Calculated properties

ZrMgS3 (space group P2_1/m) was studied in r2SCAN meta-GGA, where its bulk over shear modulus equals 1.86, its longitudinal sound speed equals 5.24 km/s, its transverse sound speed equals 2.93 km/s, its mean sound speed equals 3.26 km/s, its Debye temperature equals 349 K and its minimum lattice thermal conductivity equals 0.80 W/(m K).

Within r2SCAN meta-GGA, dilithium chromate (space group R-3) is found to have a bulk over shear modulus of 2.85, a longitudinal sound speed of 5.45 km/s, a transverse sound speed of 2.66 km/s, a mean sound speed of 2.99 km/s, a Debye temperature of 385 K and a minimum lattice thermal conductivity of 1.1 W/(m K).

Within r2SCAN meta-GGA, CrPtO4 (space group I4_1md) is found to have a bulk over shear modulus of 2.60, a longitudinal sound speed of 6.73 km/s, a transverse sound speed of 3.39 km/s, a mean sound speed of 3.80 km/s, a Debye temperature of 523 K and a minimum lattice thermal conductivity of 1.6 W/(m K).

LaMn6GaGe5 (space group Amm2) was studied in r2SCAN meta-GGA (remark: metallic, and in good metals electrons carry most of the heat), where its bulk over shear modulus equals 1.26, its longitudinal sound speed equals 4.67 km/s, its transverse sound speed equals 2.90 km/s, its mean sound speed equals 3.20 km/s, its Debye temperature equals 373 K and its minimum lattice thermal conductivity equals 0.90 W/(m K).

sodium acid fluoride (space group Pnnm) was studied in r2SCAN meta-GGA, where its bulk over shear modulus equals 2.42, its longitudinal sound speed equals 4.92 km/s, its transverse sound speed equals 2.54 km/s, its mean sound speed equals 2.84 km/s, its Debye temperature equals 382 K and its minimum lattice thermal conductivity equals 1.1 W/(m K).

ZnPt2Y4 (space group R-3m) was studied in r2SCAN meta-GGA (remark: metallic, and in good metals electrons carry most of the heat), where its bulk over shear modulus equals 2.77, its longitudinal sound speed equals 3.95 km/s, its transverse sound speed equals 1.95 km/s, its mean sound speed equals 2.19 km/s, its Debye temperature equals 226 K and its minimum lattice thermal conductivity equals 0.53 W/(m K).

Within r2SCAN meta-GGA, Ga5Pd13 (space group C2/m) (remark: metallic, and in good metals electrons carry most of the heat) is found to have a bulk over shear modulus of 3.18, a longitudinal sound speed of 4.70 km/s, a transverse sound speed of 2.21 km/s, a mean sound speed of 2.49 km/s, a Debye temperature of 303 K and a minimum lattice thermal conductivity of 0.85 W/(m K).

Within r2SCAN meta-GGA, InY3La12 (space group P4/mmm) (remark: metallic, and in good metals electrons carry most of the heat) is found to have a bulk over shear modulus of 1.44, a longitudinal sound speed of 3.06 km/s, a transverse sound speed of 1.84 km/s, a mean sound speed of 2.03 km/s, a Debye temperature of 182 K and a minimum lattice thermal conductivity of 0.34 W/(m K).

palladium monoselenide (space group P4_2/m) was studied in r2SCAN meta-GGA, where its bulk over shear modulus equals 4.17, its longitudinal sound speed equals 4.22 km/s, its transverse sound speed equals 1.80 km/s, its mean sound speed equals 2.03 km/s, its Debye temperature equals 223 K and its minimum lattice thermal conductivity equals 0.59 W/(m K).

Within r2SCAN+rVV10, V2SeS3 (space group C2/m) (remark: metallic, and in good metals electrons carry most of the heat) is found to have a bulk over shear modulus of 1.86, a longitudinal sound speed of 4.02 km/s, a transverse sound speed of 2.25 km/s, a mean sound speed of 2.51 km/s, a Debye temperature of 280 K and a minimum lattice thermal conductivity of 0.67 W/(m K).

Within r2SCAN meta-GGA, Al6AuTb2Si4 (space group R-3m) (remark: metallic, and in good metals electrons carry most of the heat) is found to have a bulk over shear modulus of 1.74, a longitudinal sound speed of 5.60 km/s, a transverse sound speed of 3.19 km/s, a mean sound speed of 3.54 km/s, a Debye temperature of 391 K and a minimum lattice thermal conductivity of 0.92 W/(m K).

HfCa2Se4 (space group Pbam) was studied in r2SCAN+rVV10, where its bulk over shear modulus equals 1.97, its longitudinal sound speed equals 4.17 km/s, its transverse sound speed equals 2.30 km/s, its mean sound speed equals 2.56 km/s, its Debye temperature equals 259 K and its minimum lattice thermal conductivity equals 0.56 W/(m K).

Within r2SCAN meta-GGA, La11Ni4Ge6 (space group C2/m) (remark: metallic, and in good metals electrons carry most of the heat) is found to have a bulk over shear modulus of 2.23, a longitudinal sound speed of 3.78 km/s, a transverse sound speed of 2.00 km/s, a mean sound speed of 2.24 km/s, a Debye temperature of 224 K and a minimum lattice thermal conductivity of 0.49 W/(m K).

BaSr2Ag6 (space group P6/mmm) was studied in r2SCAN meta-GGA (remark: metallic, and in good metals electrons carry most of the heat), where its bulk over shear modulus equals 2.34, its longitudinal sound speed equals 3.14 km/s, its transverse sound speed equals 1.64 km/s, its mean sound speed equals 1.83 km/s, its Debye temperature equals 180 K and its minimum lattice thermal conductivity equals 0.39 W/(m K).

Within r2SCAN+rVV10, C4H10I3NOPb (space group P2_12_12_1) is found to have a bulk over shear modulus of 2.50, a longitudinal sound speed of 2.23 km/s, a transverse sound speed of 1.14 km/s, a mean sound speed of 1.28 km/s, a Debye temperature of 156 K and a minimum lattice thermal conductivity of 0.42 W/(m K).

Within r2SCAN+rVV10, LuTlSe2 (space group R-3m) is found to have a bulk over shear modulus of 1.68, a longitudinal sound speed of 3.26 km/s, a transverse sound speed of 1.88 km/s, a mean sound speed of 2.09 km/s, a Debye temperature of 206 K and a minimum lattice thermal conductivity of 0.43 W/(m K).

Within r2SCAN meta-GGA, KBPO4F (space group Cc) is found to have a bulk over shear modulus of 1.40, a longitudinal sound speed of 5.50 km/s, a transverse sound speed of 3.32 km/s, a mean sound speed of 3.67 km/s, a Debye temperature of 467 K and a minimum lattice thermal conductivity of 1.2 W/(m K).

Within r2SCAN meta-GGA, MgPdCuIn (space group F-43m) (remark: metallic, and in good metals electrons carry most of the heat) is found to have a bulk over shear modulus of 2.93, a longitudinal sound speed of 4.46 km/s, a transverse sound speed of 2.16 km/s, a mean sound speed of 2.43 km/s, a Debye temperature of 286 K and a minimum lattice thermal conductivity of 0.76 W/(m K).

AlTiZrHf (space group I-4m2) was studied in r2SCAN meta-GGA (remark: metallic, and in good metals electrons carry most of the heat), where its bulk over shear modulus equals 1.85, its longitudinal sound speed equals 4.75 km/s, its transverse sound speed equals 2.66 km/s, its mean sound speed equals 2.96 km/s, its Debye temperature equals 328 K and its minimum lattice thermal conductivity equals 0.77 W/(m K).

Fe2ScB2C (space group I4/mmm) was studied in r2SCAN meta-GGA (remark: metallic, and in good metals electrons carry most of the heat), where its bulk over shear modulus equals 2.12, its longitudinal sound speed equals 7.57 km/s, its transverse sound speed equals 4.07 km/s, its mean sound speed equals 4.55 km/s, its Debye temperature equals 621 K and its minimum lattice thermal conductivity equals 1.8 W/(m K).

Within r2SCAN+rVV10, C5H5N6NaO (space group P2_1/c) is found to have a bulk over shear modulus of 2.26, a longitudinal sound speed of 4.34 km/s, a transverse sound speed of 2.29 km/s, a mean sound speed of 2.56 km/s, a Debye temperature of 354 K and a minimum lattice thermal conductivity of 1.1 W/(m K).

Within r2SCAN meta-GGA, Ca2Mg2GeSi (space group P4mm) is found to have a bulk over shear modulus of 1.28, a longitudinal sound speed of 6.19 km/s, a transverse sound speed of 3.82 km/s, a mean sound speed of 4.22 km/s, a Debye temperature of 439 K and a minimum lattice thermal conductivity of 0.94 W/(m K).

Within r2SCAN meta-GGA, CrNiP (space group P-62m) (remark: metallic, and in good metals electrons carry most of the heat) is found to have a bulk over shear modulus of 1.77, a longitudinal sound speed of 6.62 km/s, a transverse sound speed of 3.76 km/s, a mean sound speed of 4.18 km/s, a Debye temperature of 544 K and a minimum lattice thermal conductivity of 1.5 W/(m K).

Within r2SCAN meta-GGA, SrCF (space group C2/m) is found to have a bulk over shear modulus of 3.13, a longitudinal sound speed of 4.69 km/s, a transverse sound speed of 2.22 km/s, a mean sound speed of 2.50 km/s, a Debye temperature of 285 K and a minimum lattice thermal conductivity of 0.75 W/(m K).